First-principles data

derived from perturbation theory for the dielectric response (r²SCAN) predicts that Hf2Cl7 (space group C2) has a max. principal BEC of Hf of 7.01 e and a greatest of the three principal refractive indices of 2.27.